Computed values

- zinc-blende InP(110) surface (#216), 10.4 Å film: PBEsol average nearest-neighbor distance 2.528 Å, height difference between the highest and lowest nuclei in the film 8.765 Å, minimum distance between any two atoms 2.508 Å
- AuCuSn2(010) surface (#58), 10.9 Å film: PBEsol (remark: doubtful) N(E) within ~0.2 eV of EF 0.426 states/eV per atom
- KCl, (110) film, about 8 Å thick: r2SCAN conduction band minimum below the vacuum level 0.83 eV
- ordered Ge0.125Si0.875 (#215), point defect P_Si (next to 1 Ge and 3 Si), 1 in 28: PBEsol substitutional energy 0.19 eV
- ordered W0.5Mo0.5S1.25Se0.75 (#156), point defect Nb_W (site 1 of 2), 1 in 6: r2SCAN+rVV10 (remark: doubtful) total magnetization of the cell 0.249 μ_B, maximum site-projected spin moment 0.063 μ_B
- zinc-blende AlAs(110) surface (#216), 8.1 Å film: PBE E_vac − E_VBM 5.36 eV [expt.: AlAs (F-43m): ionisation energy = 6 eV]
- ZrSi3O8 (#143), point defect V_Si[0] (site 3 of 3), 36-atom cell, from the pure elements: PBEsol formation energy 14.85 eV
- Be3ZnSTeSe2 (Cm), (010) surface, 7.6 Å film: r2SCAN+D4 E_vac − E_VBM 6.36 eV